Computed values

Calculations on the aqueous oxidation of the Si-H bond of Si(NH2)3-H (a cluster model of hydrogen-rich nitride or polysilazane) by HO2⁻ (3 additional explicit water molecules, 1 M etchant, stepwise oxidation) with PBE0-D3(BJ)/SMD//B3LYP-D4 (remark: this method missed its lab check; the change with temperature is unreliable) yield a decadic logarithm of the Eyring–Polanyi rate per bond in s⁻¹ at 80 °C with etchant at 1 mol dm⁻³ of 4.0.
Calculations on loss of one H atom from adsorbed SiHCl to the surface, forming SiCl* and H*, on Si-terminated TaSi2(10-12) with rev-vdW-DF2 yield a Si–H distance in the transition state, breaking bond of 1.98 Å, an abs(ν_imag) at the TS, rigid slab of 334 1/cm, a Bader charge on the adsorbate in the transition state (net) of -0.52 e and a ZPE difference between transition state and initial state of -0.04 eV.
Calculations on the gas-phase reaction InMe2Cl + HF → InMeFCl + CH4 with transition-state theory on CCSD(T)//PBE0-D3(BJ) (remark: not checked against measurements; the barrier from the reactants' complex may be much higher) yield a common logarithm of the pseudo-unimolecular rate constant in s⁻¹ at 200 °C with the co-reactant at 100 Pa of -1.1, a common logarithm of the pseudo-unimolecular rate constant in s⁻¹ at 300 °C with the co-reactant at 100 Pa of -0.3 and a common logarithm of the pseudo-unimolecular rate constant in s⁻¹ at 400 °C with the co-reactant at 100 Pa of 0.2.
Calculations on the band of the bend of CH bonded to two C (mixed with the C-C stretch of CH bonded to two C; bend of CH bonded to two C and Hf; the 3rd highest in wavenumber of 7 such; one mode per cell) at the reacting site after the step O-H* + Hf(MeCp)2Me(OMe) → O-Hf(MeCp)2(OMe)* + CH4 on hydroxylated α-Al2O3(0001), with 15.3 bridging OH per nm² (1.4 nm² cell) with DFT (PBEsol) (remark: not checked against measurements; the product may have lower forms; rough, from few k-points) yield an IR intensity per cell summed over both in-plane directions of 3.3 km/mol.
Calculations on V_O defect in a stack of m-ZrO2(010) sandwiched between TiN(001) electrodes, with added O at an areal density of 5.5 nm⁻² (interface 2, m-ZrO2 side, 9.4 Å from the electrode's surface plane, site bonded to 3 Zr, 9.2×10¹³ /cm²) with LAK (remark: one site in one model; another charge is nearly as low) yield a defect charge state q at the Fermi level of the electrode of 1 e and a ΔN_Bader of the electrode due to the defect (positive for electrons gained) of 0.37.
With transition-state theory on HSE06-D3(BJ)//r²SCAN+rVV10, we obtain for the reaction O-H* + MoCl5 → O-MoCl4* + HCl at a full inhibitor layer of butanethiol (bound by BuSH + OH* → C4H9S* + H2O; 3.1 per nm²) on amorphous Ta2O5 with 4.7 OH per nm² (1.27 nm² cell, gas at 10 Pa) (remark: not checked against measurements; from a constrained structure, not a true saddle; one patch of a glass that a learned potential made; other bonds change too; the reference layer relaxed to a lower form; the slab has a lower form; with estimated vibrations) a log10(net TOF / s⁻¹) at 250 °C, without competing reactions of 4.1, a log10(net TOF / s⁻¹) at 400 °C, without competing reactions of 4.1 and a log10(net TOF / s⁻¹) at 550 °C, without competing reactions of 4.0.
With optB88-vdW//rev-vdW-DF2, we obtain for the elementary step TiCl4* + AlCl2* → AlCl3* + TiCl3* on the Al-terminated (110) surface of γ-TiAl (remark: this method puts whole depositions too far uphill) a reaction energy with each species adsorbed separately of 0.30 eV.
With harmonic transition-state theory on optB88-vdW//rev-vdW-DF2, we obtain for the reaction Pt(CH3)3(Cp)* → Pt(CH3)2(Cp)* + CH3* on Si-terminated PtSi(011) (axes b < a < c) (remark: the same calculation in rev-vdW-DF2 missed its lab check on barriers) a log10 of the rate constant of the forward reaction in s⁻¹ at 200 °C of 8.8, a log10 of the rate constant of the forward reaction in s⁻¹ at 300 °C of 9.4, a log10 of the rate constant of the forward reaction in s⁻¹ at 400 °C of 9.8, a lg(k_rev/s⁻¹) at 300 °C, site-normalised, unit coverages of -15.0 and a common logarithm of the reaction probability per molecule striking the surface from the gas at 300 °C of -1.0.
Calculations on As on Si's site in β-Si3N4 [P63/m] (net spin 1 μB at charge 0 and 0 μB at charge -1, in a metastable form at charge 0) with hybrid DFT (HSE06) (remark: it has rearranged away from the named sites; one charge is never the lowest (negative U); from an extrapolated curve; such barriers missed their lab check, and real ones can be far lower) yield a classical hole-capture energy barrier from the crossing of the configuration-coordinate curves, initial charge -1 of 0.24 eV.
Calculations on PFO adsorbed on the Mo(110) surface with r²SCAN+rVV10//rev-vdW-DF2 (remark: the same calculation in rev-vdW-DF2 missed its lab check) yield an E_f (vs. H2O(g), PH3(g), HF(g), H2(g)) of -3.24 eV.
With DFT (PBEsol), we obtain for hafnium dioxide [No. 14] (baddeleyite, a < b < c, β = 100°, uniaxial strain perpendicular to (001), transverse lattice vectors fixed) a tensile stress (true) at 1.2% extension of 3.42 GPa, a tensile stress (true) at 3% extension of 8.87 GPa, a tensile stress (true) at 4.5% extension of 13.0 GPa, a tensile stress (true) at 6% extension of 16.7 GPa, a tensile stress (true) at 7.5% extension of 19.1 GPa and a tensile stress (true) at 8.2% extension of 19.3 GPa.
With LAK on r²SCAN geometries, we obtain for an O atom (bonded to 3 In; 3.12 Å from the defect) at an O vacancy holding two H (charge 0; as two H on metals; the missing O was bonded to 2 In, 1 Ga and 1 Zn; nearest metals Zn at 2.0 Å, Ga at 2.4 Å, In at 2.5 Å, In at 2.5 Å and Ga at 3.3 Å) in low-density a-InGaZnO4 (ρ = 4.75 g/cm³) (remark: such values missed their lab check; a learned potential made the glass) a nuclear quadrupole coupling constant C_Q of ¹⁷O of 4.65 MHz.
Calculations on pentakis(dimethylamido)tantalum adsorbed on amorphous SiO2 with 4.1 OH/nm² (A = 1.45 nm² per cell) with transition-state theory on HSE06-D3(BJ)//r²SCAN+rVV10 (remark: not checked against measurements; one patch of a glass that a learned potential made; the slab has a lower form) yield an Arrhenius activation energy of molecular desorption at 250 °C of 1.21 eV, a decadic logarithm of the molecular desorption rate constant in s⁻¹ at 150 °C of 5.3, a decadic logarithm of the molecular desorption rate constant in s⁻¹ at 250 °C of 8.1, a decadic logarithm of the molecular desorption rate constant in s⁻¹ at 350 °C of 10.0 and a decadic logarithm of the molecular desorption rate constant in s⁻¹ at 450 °C of 11.3.
With HSE06+D3(BJ)//r²SCAN+rVV10, we obtain for Nb_2 cluster on 1L-WSe2 (adsorption only, no surface reaction) (remark: the same calculation in r2SCAN+rVV10 missed its lab check) an energy of the heaped or upright form less the flat-lying form of 0.51 eV.
Calculations on an isolated neutral Tc–Tc atom pair (lowest-energy electronic solution found, vs. two non-interacting atoms) with scalar-relativistic PBE0 (remark: not checked against measurements) yield an interatomic potential at 0.3 Å of 10913.5 eV, an interatomic potential at 0.35 Å of 7465.7 eV, an interatomic potential at 0.4 Å of 5234.6 eV, an interatomic potential at 0.45 Å of 3676.5 eV, an interatomic potential at 0.5 Å of 2664.7 eV and an interatomic potential at 0.6 Å of 1510.0 eV.
With PBEsol on HSE06 geometries, we obtain for a missing Hf atom in zircon-type hafnium orthosilicate (charge +2, spin 1, about C2 symmetry, nucleus: Si with 4 O at 1.57 to 1.72 Å, 3.37 Å from the atom with the most spin, mean of 2 alike) (remark: the state is in doubt; the isotropic part lacks core polarization) an isotropic part of the ²⁹Si hyperfine tensor of 0.73 MHz and a ²⁹Si dipolar hyperfine coupling T (A∥ = a_iso + 2T) of -0.14 MHz.
Calculations on L12 MgAg3 [Pm-3m] (r2SCAN structure) with HSE06 + Boltzmann transport with a constant relaxation time (remark: the same calculation in r2SCAN missed its lab check on Hall coefficients for a constant mean free path) yield an ordinary low-field Hall coefficient RH at 295 K (negative for electrons) of -0.459 ×10⁻¹⁰ m³/C.
Calculations on wurtzite AlN with Mg on 25% of the cation sites and Ti on 25% of the cation sites (stress-free, one quasi-random Al24Mg12Ti12N48 cell) with DFT (PBEsol) (remark: the same calculation in r2SCAN+rVV10 missed its lab check) yield an in-plane optical dielectric constant (perpendicular to c) of 5.73 and a high-frequency dielectric constant parallel to the c axis of 6.12.
With PBE0-D3(BJ)//ωB97X-D3(BJ), we obtain for gas-phase CF3⁺ formation via e⁻ + Hf(CF3)Cl3 → HfCl3 + CF3⁺ + 2e⁻ (remark: not checked against measurements) a thermochemical threshold Eth(0 K) of 12.09 eV.
Calculations on the gas-phase reaction Hf(NEt2)4 + H2O → Hf(NEt2)3(OH) + HNEt2 with ωB97M-V//PBE0-D3(BJ) (remark: not checked against measurements) yield a 298 K reaction enthalpy of -66.9 kJ mol⁻¹, a Gibbs free energy change of the reaction at 298 K and 1 bar of -80 kJ mol⁻¹, a Gibbs free energy change of the reaction at 500 K and 1 bar of -91 kJ mol⁻¹ and a Gibbs free energy change of the reaction at 700 K and 1 bar of -103 kJ mol⁻¹.
With r²SCAN+rVV10, we obtain for a Cl atom (bonded to Al and 2 Ru of the surface) of reacted SiH2Cl2 (split into ClSi (on Ru), 2 × H (on Ru) and Cl (on Al and Ru)) on clean (110) surface of RuAl (coverage 1.00 × 10¹⁴ cm⁻²) (remark: other products may be lower) a length of the Cl-Al bond to the substrate of 2.43 Å, a closest Cl–Ru contact distance to the surface of 2.47 Å, a longest Cl–Ru(surf) bond length of 2.48 Å and a height h above the top non-H atom of the adsorbate-free slab of 1.9 Å.
With a collision-limit estimate on r²SCAN-D4//PBE0-D3(BJ), we obtain for the gas-phase reaction BH2Me → BH2 + Me (remark: not checked against measurements) an upper limit of log10 k∞ (k∞ in s⁻¹) at 200 °C of -28.3, an upper limit of log10 k∞ (k∞ in s⁻¹) at 300 °C of -20.2 and an upper limit of log10 k∞ (k∞ in s⁻¹) at 400 °C of -14.6.
Calculations on an isolated neutral V–I atom pair (lowest state found, impact parameter b = 0, vs. Ecm) with scalar-relativistic CCSD(T) (remark: not checked against measurements) yield an internuclear separation at closest approach for E = 1000 eV of 0.616 Å and an internuclear separation at closest approach for E = 3000 eV of 0.4336 Å.
Calculations on an O vacancy holding one H in amorphous In-Ga-Sn-Zn oxide (In:Ga:Sn:Zn = 2:1:1:2) (H attached to both Ga (1.72 Å) and In (2.07 Å), 2.55 Å from the closest O, charge state q = -1) with DFT (r2SCAN) (remark: a learned potential made the glass; this method's wavenumbers just missed their lab check) yield a harmonic ν_max of H of 1311 1/cm and a Bader charge of the hydrogen atom of -0.50 e.
With PBE0-D3(BJ)//ωB97X-D3(BJ), we obtain for the gas-phase dissociative ionization e⁻ + BCl3(SMe2) → BCl2(SMe2)⁺ + Cl + 2 e⁻ (remark: not checked against measurements) a thermochemical threshold Eth(0 K) of 10.28 eV.
With hybrid DFT (HSE06), we obtain for tetragonal (P42/nmc) HfO2 with Zr on 75% of the cation sites, the dopants occupying adjacent cation planes in turn, normal to the c axis of the polar phase (no applied stress or strain, modeled with a Zr24Hf8O64 cell) (remark: the same calculation in r2SCAN+rVV10 missed its lab check) a tr(ε^S)/3 (static, relative) of 57.1, a minimum principal static dielectric constant (clamped, constant strain) of 18.1, an intermediate principal component of the static permittivity tensor (clamped) of 75.8 and a maximum principal static dielectric constant, strain-clamped of 77.4.
With HSE06 on r²SCAN geometries, we obtain for a Ga atom (neighbours O at 1.81, 1.81, 1.86 and 1.88 Å; nearest metal Zn at 3.15 Å; 4.67 Å from the defect) at an O vacancy (charge +1; the missing O was bonded to 2 Ga and 1 Zn; nearest metals Ga at 1.8 Å, Ga at 1.8 Å, Zn at 2.7 Å, Ga at 3.5 Å and Zn at 3.5 Å) in a-In–Ga–Zn–O with cation ratio In:Ga:Zn = 2:3:1 (remark: not checked against measurements; a learned potential made the glass; this method's Ga and In couplings were 30 to 70% too small in two measured radicals; the isotropic part lacks core polarization; this form is never the stable one in HSE06) a Fermi contact term of the ⁶⁹Ga nucleus of 28.7 MHz, a ⁶⁹Ga principal HFCC (smallest in magnitude) of 26.3 MHz, an intermediate-magnitude ⁶⁹Ga A-tensor principal component of 26.8 MHz and a ⁶⁹Ga hyperfine coupling Azz (largest-magnitude principal value) of 33.0 MHz.
Calculations on the bcc Nb Σ57 (774)[1-10] symmetric tilt grain boundary with DFT (r2SCAN) yield a radius of the largest sphere that contains no nucleus of 2.21 Å.
Calculations on the reaction Si2H6* + Cl* → SiH3SiH2* + HCl* on Si-terminated C49-TiSi2(021) (axes a < c < b) with optB88-vdW//rev-vdW-DF2 (remark: the same calculation in rev-vdW-DF2 missed its lab check; DFT didn't follow the whole path) yield an activation barrier with respect to the separately adsorbed reactants of 0.99 eV.
Calculations on a surface Si atom (bonded to 3 Co and 2 Si, and to Cl and Zr of the adsorbate; 0.1 Å below the adsorbate-free surface's top heavy atom; one of 2 alike) beside reacted ZrCl4 (split into Cl3Zr (on Co and Si) and Cl (on Co and Si)) on bare CoSi2(111), ending in a Si-Co-Si trilayer (coverage 0.91 per nm²) with r²SCAN ΔSCF on r²SCAN+rVV10 geometries (remark: its lab check passed, but had no case like this; other products may be lower) yield an EB(Si 2p3/2) (EF = 0, calibrated to one experimental line) of 99.50 eV, a Si 2p3/2 relative binding energy (substrate line set to zero) of 0.11 eV, an initial-state Si 2p3/2 chemical shift referenced to the substrate signal of 0.16 eV and a Si 2p3/2 final-state shift vs. the substrate line of -0.05 eV.
Calculations on the gas-phase DI channel e⁻ + GeH2I2 → 2e⁻ + GeH2I⁺ + I with ωB97M-V//ωB97X-D3(BJ) (remark: not checked against measurements) yield a thermochemical threshold Eth(0 K) of 10.30 eV.
With scalar-relativistic Hartree-Fock, we obtain for an isolated pair of neutral Ga and Bi atoms (lowest electronic state found, head-on collision, by centre-of-mass energy) (remark: not checked against measurements) an internuclear separation at closest approach for E = 300 eV of 0.935 Å, an internuclear separation at closest approach for E = 1000 eV of 0.690 Å and an internuclear separation at closest approach for E = 3000 eV of 0.506 Å.